Calculated properties

Compound, Space group, Method, Magnetic moment [μB/atom]
alpha-MgH₂, P4₂/mnm, r²SCANh, 0.00
Ba₂Au₂Te₂S, R3̄m, GGA-PBE, 0.00